Computed values

According to MACE-MPA-0 (machine-learned potential), AlCaPtSr (R3m) (remark: without LO-TO splitting) has a top optical phonon of 282 cm⁻¹. At the PET-OMat-S (machine-learned potential) level, Fe2Sb3 (R-3c) (remark: without LO-TO splitting) shows a top optical phonon of 260 cm⁻¹. According to PBEsol, Ca2MnO4 (Pbam) (remark: without LO-TO splitting) has a top optical phonon of 651 cm⁻¹. According to PET-OMat-S (machine-learned potential), Al4Co2Rh (R-3m) (remark: without LO-TO splitting) has a top optical phonon of 364 cm⁻¹. At the PBEsol level, RuSc2Zn4 (P4/nmm) (remark: without LO-TO splitting) shows a top optical phonon of 300 cm⁻¹. According to PET-OMat-S (machine-learned potential), AsC2Cr4Ge (P-6m2) (remark: without LO-TO splitting) has a top optical phonon of 642 cm⁻¹. According to PBEsol, Ba3In4Sr2 (P-3m1) (remark: without LO-TO splitting) has a top optical phonon of 114 cm⁻¹. At the PET-OMat-S (machine-learned potential) level, Ru5SnTi4 (P4/mmm) (remark: without LO-TO splitting) shows a top optical phonon of 363 cm⁻¹. At the PBEsol level, BaBiLi (P4/nmm) (remark: without LO-TO splitting) shows a top optical phonon of 324 cm⁻¹. According to MACE-MPA-0 (machine-learned potential), Rh2Ta3V3 (R32) (remark: without LO-TO splitting) has a top optical phonon of 247 cm⁻¹. At the EAM (force field) level, Co2Ni3 (I4/mmm) (remark: without LO-TO splitting) shows a top optical phonon of 309 cm⁻¹. According to PBEsol, Co2Ga3Ni (P4/mmm) (remark: without LO-TO splitting) has a top optical phonon of 250 cm⁻¹. At the SevenNet-l3i5 (machine-learned potential) level, Ni4Pd (I4/m) (remark: without LO-TO splitting) shows a top optical phonon of 239 cm⁻¹. According to PBEsol, Cs2PbS4Zn2 (C2/m) (remark: without LO-TO splitting) has a top optical phonon of 314 cm⁻¹. According to PBEsol, CaMg5Cu2 (Immm) (remark: without LO-TO splitting) has a top optical phonon of 286 cm⁻¹. At the LDA level, Ag4Al (I4/m) (remark: without LO-TO splitting) shows a top optical phonon of 215 cm⁻¹. According to PBEsol, Pt2Ta (Pnma) (remark: without LO-TO splitting) has a top optical phonon of 188 cm⁻¹. At the Stillinger-Weber (force field) level, ordered Cd0.5Hg0.5S0.5Se0.5 (P3m1) (remark: without LO-TO splitting) shows a top optical phonon of 357 cm⁻¹. At the PBEsol level, Sr2Zn3 (Cmce) (remark: without LO-TO splitting) shows a top optical phonon of 168 cm⁻¹. According to EAM (force field), CuMg6Pd2 (P-3m1) (remark: without LO-TO splitting) has a top optical phonon of 324 cm⁻¹. According to MACE-MPA-0 (machine-learned potential), AlO6ScY2 (R-3) (remark: without LO-TO splitting) has a top optical phonon of 679 cm⁻¹. According to PBEsol, Ga2InLa4 (R-3m) (remark: without LO-TO splitting) has a top optical phonon of 144 cm⁻¹. At the SevenNet-l3i5 (machine-learned potential) level, Nb6Mo5Mn (Immm) (remark: without LO-TO splitting) shows a top optical phonon of 206 cm⁻¹. According to PET-MAD-S 1.6 (machine-learned potential), Fr2HCl (R-3m) (remark: without LO-TO splitting) has a top optical phonon of 390 cm⁻¹.